1. BaHAt (space group P4/nmm), (1 0 0) face, 7.1 Å film: hybrid DFT (HSE06) surface energy 0.33 J/m2
2. SnTa (space group P2$_1$3), (0 0 1) face, 13.5 Å film: rMS-RPBEl (remark: doubtful: it includes the strain energy of another functional's geometry) surface energy 1.43 J/m2
3. CuAuSi (space group F$\bar{4}$3m), (1 1 0) face, 4.0 Å film: DFT-PBEsol surface energy 1.01 J/m2
4. Tl$_3$Cs$_2$Cl$_5$ (space group C2/m), (1 0 0) face, 13.3 Å film: r²SCAN+SOC (remark: doubtful: it includes the strain energy of another functional's geometry) surface energy 0.21 J/m2
5. silver permanganate (space group P2$_1$/c), (0 1 0) face, 8.3 Å film: DFT-PBEsol surface energy 0.21 J/m2
6. CoTi$_4$ (space group I4/m), (1 0 0) face, 14.0 Å film: DFT (r2SCAN) surface energy 2.22 J/m2
7. Ca$_3$STe$_2$ (space group P6$_3$/mmc), (10$\bar{1}$0) face, 3.7 Å film: PET-OMat-S (machine-learned potential) surface energy 0.58 J/m2
8. Mo4InGeC2 (space group P-6m2), (11-20) surface, 4.7 Å film: DFT (r2SCAN) surface energy 2.06 J/m2
9. Nb$_5$Ge (space group Cmmm), (0 1 0) face, 20.3 Å film: SevenNet-l3i5 (machine-learned potential) surface energy 2.16 J/m2
10. SnAg$_2$BeTe$_4$ (space group I$\bar{4}$2m), (1 0 0) face, 12.1 Å film: hybrid DFT (HSE06) (remark: doubtful: it includes the strain energy of another functional's geometry) surface energy 0.42 J/m2
11. GaLa$_6$Sb$_2$ (space group P$\bar{6}$2m), (10$\bar{1}$0) face, 14.7 Å film: SevenNet-l3i5 (machine-learned potential) surface energy 0.42 J/m2
12. Ir2PdSn4 (space group R-3m), (10-11) surface, 10.8 Å film: r²SCAN+D3(BJ)-ATM (remark: doubtful: it includes the strain energy of another functional's geometry) surface energy 1.18 J/m2
13. Pd$_2$Mg$_4$Ca (space group P4$_2$/mnm), (0 0 1) face, 11.0 Å film: DFT (r2SCAN) surface energy 0.96 J/m2
14. Cu$_4$Ag$_5$ (space group Fmmm), (0 1 0) face, 8.1 Å film: DFT (r2SCAN) surface energy 1.23 J/m2
15. CaPtPdIn (space group F-43m), (110) surface, 4.7 Å film: MACE-MPA-0 (machine-learned potential) surface energy 0.58 J/m2
16. V3W (space group Cmcm), (001) surface, 8.5 Å film: DFT-PBEsol surface energy 2.91 J/m2
17. RhIr$_2$ (space group P$\bar{3}$m1), (0001) face, 19.8 Å film: DFT (LDA) (remark: doubtful: it includes the strain energy of another functional's geometry) surface energy 2.85 J/m2
18. In$_2$AuBa$_8$ (space group C2/m), (0 0 1) face, 7.6 Å film: HSE12s (remark: doubtful: it includes the strain energy of another functional's geometry) surface energy 0.46 J/m2
19. Ti4Pd4Au3 (space group I4/mmm), (001) surface, 15.7 Å film: DFT (LDA) (remark: doubtful: it includes the strain energy of another functional's geometry) surface energy 2.49 J/m2
20. In$_2$Se$_5$ (space group I4/m), (1 0 0) face, 10.9 Å film: hybrid DFT (HSE06) (remark: doubtful: it includes the strain energy of another functional's geometry) surface energy 0.12 J/m2
21. HCoOCl (space group P6$_3$mc), (11$\bar{2}$0) face, 6.6 Å film: HISS (remark: doubtful: it includes the strain energy of another functional's geometry) surface energy 0.32 J/m2
22. CuAu$_2$ (space group Pnma), (0 1 0) face, 8.0 Å film: optPBE-vdW (remark: doubtful: it includes the strain energy of another functional's geometry) surface energy 1.08 J/m2
23. NiNbSi (space group Pnma), (0 0 1) face, 10.5 Å film: DFT-PBEsol surface energy 3.00 J/m2
24. In$_3$Ti$_3$Sc (space group P6$_3$/m), (0001) face, 9.4 Å film: HISS (remark: doubtful: it includes the strain energy of another functional's geometry) surface energy 1.25 J/m2